| Crystal | Space group | System | Theory | Remark | Result | lab value |
|---|---|---|---|---|---|---|
| InGa2SbAs2 | P3m1 | (11-20) surface, 4.3 Å film | r2SCAN meta-GGA | - | CBM depth below vacuum 3.75 eV | - |
| orthorhombic tridymite (SiO2) | C2221 | (110) surface, 13.2 Å film | HSE06 hybrid DFT | - | CBM depth below vacuum 4.43 eV | SiO2 (amorphous): electron affinity = 0.9 eV (300 K, approximate) |
| hexagonal close-packed Y | - | - | DFT-LDA | doubtful | avg. Fermi velocity v$_{F}$ 2.627 10⁵ m/s | - |
| 15R-ZnS(11$\bar{2}$0) slab | - | 5.7 Å film | DFT (PBEsol) | - | mean NN distance 2.263 Å; slab thickness d between the centres of the outermost atoms 4.068 Å; minimum interatomic distance 2.234 Å | - |
| La-Gd-Y compound LaGdY$_{10}$ | Cm | - | DFT (PBEsol) | - | density of states within about 0.4 eV of the Fermi energy 1.688 states/eV per atom; degree of spin polarisation around E$_{F}$ -4.61 %; highest spin magnetic moment among all atomic sites 7.240 μ_B; energy of mixing ΔE$_{mix}$ (reference states: GdY$_{5}$ and LaY$_{5}$, both in space group Amm2) -0.919 meV per atom | - |
| HfTiVN$_{3}$ (hafnium titanium vanadium nitride) | P3m1 | neutral Ti-site vacancy (v$_{\mathrm{Ti}}$), 24-atom cell, from the pure elements | DFT-LDA | doubtful: it includes the strain energy of another functional's geometry | ΔE$_{f}$ 3.65 eV | - |
| YInAl$_{2}$O$_{6}$ (yttrium indium aluminum oxide) | R32 | - | DFT (PBE) | - | hole effective mass (harmonic mean over directions) 0.748 m0 | - |
| 3R-MoSSe | R3m | sheet, 1 layer | PET-OMat-S+D3(BJ) (machine-learned potential) | - | cleaving energy 0.54 J/m² | - |